{"compound": "cubic Al (aluminum)", "space_group": "No. 225", "system": "substitutional-interstitial Si-O pair (Si on the Al site), periodic simulation cell of 108 sites", "method": "r2SCAN", "remark": "not checked against measurements; may not be converged with the k-mesh", "binding energy E_b in the most energetically favorable arrangement identified (positive values indicate attraction) [eV]": 0.041}
{"compound": "SiI3OH adsorbed on Si-terminated tetragonal WSi2(112)", "method": "optB88-vdW//rev-vdW-DF2", "remark": "the same calculation in rev-vdW-DF2 missed its lab check on binding energies", "adsorption free energy in the harmonic approximation at 200 °C and 10 Pa [eV]": 0.52, "adsorption free energy in the harmonic approximation at 300 °C and 10 Pa [eV]": 0.80, "adsorption free energy in the harmonic approximation at 400 °C and 10 Pa [eV]": 1.09}
{"compound": "(111)-oriented CoSi2 with a bare surface ending in the atomic planes Si, Co, Si", "system": "surface Co atom (bonded to 7 Si, and to Co of the adsorbate; 0.7 Å below the adsorbate-free surface's top heavy atom) beside reacted Co(CO)3(NO) (split into C2CoNO3 (on Co and Si) and CO (on Co)), 0.91 nm⁻² coverage", "method": "r²SCAN on r²SCAN+rVV10 geometries", "remark": "other products may be lower", "ground-state partial charge on Co from Bader analysis [e]": -1.27, "atoms-in-molecules (AIM) charge on Co with the core vacancy present and its charge counted [e]": -0.94}
{"compound": "reaction Ir(EtCp)(cod)* → Ir(cyclo[C(CHCH3)CHCHCHCH])(cod)* + H* on Ir(111) precovered with 0.6 (EtCp) per nm²", "system": "1.61 nm² cell, cod: 1,5-cyclooctadiene", "method": "r²SCAN+rVV10//rev-vdW-DF2", "remark": "the same calculation in rev-vdW-DF2 missed its lab check on clean surfaces' barriers", "E_TS − E_IS, with the adsorbed reactant as initial state [eV]": 0.69}
{"compound": "hexagonal lanthanum oxide", "space_group": "No. 164", "system": "point defect V_O, q = +1, S = 1/2, O site (6 × La, mean distance 2.73 Å), ~D_3d", "method": "DD-PBE0 on HSE06 geometries", "total spin population on the La atoms [electrons]": 0.74, "total spin population on the O atoms [electrons]": 0.26}
{"compound": "a-SiO2 surface with OH coverage of 4.1 nm⁻²", "system": "etch step (*O)2SiF2 + HF(g) + iPrOH(g) → (*O)SiF3 + *OH + CH3(CH(CH3)(OH))(g) (HF breaking the Si-O back bond, with iPrOH as the proton's relay; once the site has reacted with 1 HF), reacting Si: initial d(Si-F) = 1.57, 1.58 Å, d(Si-O) = 1.60, 1.61 Å, 1.61 Å bond broken, 1.45 nm² supercell", "method": "r²SCAN+rVV10", "remark": "not checked against measurements; one patch of a glass that a learned potential made; one site of one small amorphous model; the surface is metastable, as it has a lower form", "co-adsorption energy of the two reactant molecules (negative if bound) [eV]": -1.59, "reaction energy ΔE_r (free reactants → free products) [eV]": -0.66, "final-state energy relative to the separated reactants (products still adsorbed) [eV]": -1.36, "energy required to desorb the volatile reaction product [eV]": 0.70}
{"compound": "pseudomorphic Zn overlayer on clean TaC(100)", "method": "rev-vdW-DF2", "remark": "the same calculation in r2SCAN+rVV10 missed its lab check on wetting", "per-atom energy of deposited monolayer 1 relative to the unstrained bulk metal (negative if the film wets the substrate) [eV]": 0.31, "ΔE per atom for adding monolayer 2 from unstrained bulk metal [eV]": -0.08, "ΔE per atom for adding monolayer 3 from unstrained bulk metal [eV]": 0.03, "difference in surface energy between the 1 ML-covered and clean substrate, film atoms referenced to the bulk metal [J/m^2]": 0.50, "cohesive energy per atom of the first monolayer on the substrate, including film–substrate bonding, vs. free atoms (positive = bound) [eV]": 0.80}
{"compound": "interstitial N at the coincidence interface of NiAl(110) with Si-terminated 3C-SiC(111)", "system": "one solute per 1.16 nm² of interface, lattice-matched at 10:14 surface cells with a 10.9° twist, mismatch strain of 1.4% and -0.6% taken up by SiC", "method": "r2SCAN", "remark": "not checked against measurements; an idealized interface, with no sites tried inside the SiC; includes a transfer of charge that parted faces wouldn't have", "interstitial-solute segregation energy to the SiC fracture surface from bulk NiAl (negative for favorable segregation) [eV]": -2.67}
{"compound": "amorphous In-Ga-Zn oxide (In:Ga:Zn = 1:1:2)", "system": "Zn atom (bonded to 4 O; 3.77 Å from the defect) at an O vacancy (charge +2; the missing O was bonded to 1 Ga and 2 Zn; nearest metals Zn at 1.9 Å, Zn at 2.1 Å, Ga at 2.6 Å, Ga at 3.1 Å and Zn at 3.2 Å)", "method": "LAK on r²SCAN geometries", "remark": "such values missed their lab check; a learned potential made the glass", "zinc-67 quadrupolar coupling C_Q [MHz]": 28.0}
{"compound": "SiC (polytype 3C, space group F-43m, dopant P, Si-site dopant occupancy 3.7%, concentration 1.8×10²¹ cm⁻³)", "system": "periodic dopants in the neutral charge state, lattice vectors of the r2SCAN-relaxed undoped host, spin-orbit effects omitted", "method": "LAK on r²SCAN geometries", "remark": "not checked against measurements", "height of the Fermi level above the conduction band bottom [eV]": 0.686}
{"compound": "triclinic ordered Hf0.5Zr0.5O2", "space_group": "No. 2", "system": "point defect P_O, ordered alloy, Wyckoff position 2i with 1 Hf, 2 Zr and 1 O neighbors at an average distance of 2.20 Å", "method": "r2SCAN", "nearest-neighbour P–Hf distance, charge state -1 [Å]": 2.38, "distance of the P atom from the lattice site, charge -1 [Å]": 0.87}
{"compound": "O–Si bond scission of SiO* to O* + Si* over Mo(321)", "method": "optB88-vdW//rev-vdW-DF2", "remark": "the same calculation in rev-vdW-DF2 missed its lab check; the barrier may be too low, as DFT didn't follow the whole path", "E_TS − E_IS, with the adsorbed reactant as initial state [eV]": 0.42, "transition-state energy relative to the gas-phase reactant [eV]": -3.90}
{"compound": "hexagonal Ti (titanium)", "space_group": "No. 194", "system": "point defect Cu_Ti", "method": "r2SCAN", "Cu site moment, m(Cu) [μ_B]": 0.0, "relaxation volume [Å^3]": -6.4, "minimum Cu-Ti distance [Å]": 2.82}
{"compound": "HF attack on a Si(OSiH3)F2-OSiH3 cluster representing SiO2 with Si–O bond rupture in aqueous medium", "system": "1 M etchant, 2 more waters treated explicitly, associative channel", "method": "PBE0-D3(BJ)/SMD//B3LYP-D4", "remark": "this method missed its lab check; in ωB97M-V/SMD it lies below a neighboring minimum, so is no barrier from that side", "ΔG of TS2 vs. separated reactants (H transfer, 25 °C) [kJ mol⁻¹]": 35.4, "Gibbs free energy of TS3 (Si-O bond cleavage) relative to the separated reactants at 25 °C [kJ mol⁻¹]": 45.8}
{"compound": "aqueous cleavage of the Si-O bond of Si(CH3)3-OSi(OH)3 (a cluster model of a silylated oxide or low-k film) by acetic acid", "system": "1 M etchant, 3 more waters treated explicitly, associative channel", "method": "PBE0-D3(BJ)/SMD//B3LYP-D4", "remark": "this method missed its lab check; the change with temperature is unreliable", "log10 of the reaction rate per bond in 1/s from the Eyring equation at 80 °C with 1 M etchant": -6.8}
{"compound": "the gas-phase dissociative electron attachment e⁻ + WF2 → WF⁻ + F", "method": "r²SCAN-D4//ωB97X-D3(BJ)", "remark": "not checked against measurements; a ground state's spin is unsure", "thermochemical reaction threshold ΔE(0 K) [eV]": 5.05}
{"compound": "gas-phase dissociative electron attachment e⁻ + Ta(NtBu)(NEt2)3 → Ta(NtBu)(NEt2)2⁻ + NEt2", "method": "B2GP-PLYP-D3(BJ)//ωB97X-D3(BJ)", "remark": "not checked against measurements", "thermochemical reaction threshold ΔE(0 K) [eV]": 3.65}
{"compound": "gas-phase reaction MoH2Cp2 + C6H5OH → MoH(OC6H5)Cp2 + H2", "system": "second reactant: a molecular model of a phenolic hydroxyl; surface modeled: an oxidised carbon mask, or a resist", "method": "r²SCAN-D4//ωB97X-D3(BJ)", "remark": "not checked against measurements", "ΔH‡ (298 K, singlet path, vs. separated reactants) [kJ mol⁻¹]": 151.1}
{"compound": "gaseous CaF2⁺", "system": "doublet, cation of: calcium difluoride", "method": "ωB97X-D3(BJ)", "energy of zero-point vibrations [eV]": 0.078}
{"compound": "polar Pca2₁ phase of HfO2 with 9.38 cat.% Ni and compensating vacancies on 4.69% of O sites", "system": "0 GPa, one Hf29Ni3O61 quasirandom supercell, spatially uniform +P to −P switching, tetragonal pathway", "method": "r²SCAN+rVV10", "remark": "not checked against measurements; probably an upper bound; an electronic state is unsure", "polarization reversal barrier [meV per formula unit]": 43.6}
{"compound": "(Ta + N)-doped rutile TiO2 (16-f.u. cell, 1 Ti replaced with Ta, 1 O replaced with N)", "system": "lowest-energy configuration found, relaxed to zero stress, space group Cm, parent rutile axes with a ≤ b", "method": "PBEsol on r²SCAN+rVV10 geometries", "remark": "not checked against measurements", "mean Born effective charge Z*_aa of Ti [e]": 6.17, "mean Born charge of titanium in the b direction [e]": 6.17, "average c-axis Born charge of titanium [e]": 7.49, "mean Born effective charge Z*_aa of Ta [e]": 7.45, "mean Born charge of tantalum in the b direction [e]": 7.45, "average c-axis Born charge of tantalum [e]": 9.02}
{"compound": "a vacancy of Se beside a vacancy of Se in the same plane in free-standing monolayer 1T-PtSe2", "method": "dielectric-dependent range-separated hybrid r²SCAN", "remark": "such values missed their lab check", "(0/+1) thermodynamic transition level above the valence band edge [eV]": 0.75, "(0/+1) thermodynamic transition level below the conduction band edge [eV]": 1.73, "Fermi-level position of the +1/0 charge-state transition, with the vacuum level as zero [eV]": -5.70, "(-1/0) thermodynamic transition level above the valence band edge [eV]": 1.83, "(-1/0) thermodynamic transition level below the conduction band edge [eV]": 0.65, "Fermi-level position of the 0/-1 charge-state transition, with the vacuum level as zero [eV]": -4.61}
{"compound": "Mg_Ga at the 180° (21-30) domain wall in wurtzite GaN", "system": "kinked IDB*, kink spacing 2½ cells, migrating by kink motion, charge state -1, one defect per 87 Å² of wall", "method": "r²SCAN+rVV10", "remark": "not checked against measurements; uncorrected for its images' field, which can attract the wall", "energy barrier for the domain wall to step through the defect in the easier direction [eV]": 1.053, "barrier to the wall stepping through the defect in the less favorable direction [eV]": 1.057, "overall energy barrier for the domain wall to pass the defect, easier direction [eV]": 1.230, "overall energy barrier for the domain wall to pass the defect, harder direction [eV]": 1.290}
{"compound": "substitutional molybdenum on an titanium site in a-Ti38B25N37", "system": "arithmetic mean over sites", "method": "PBEsol on r²SCAN geometries", "remark": "not checked against measurements; a learned potential made the glass", "substitutional defect formation energy (bulk Mo and bulk Ti reservoirs) [eV]": 2.02}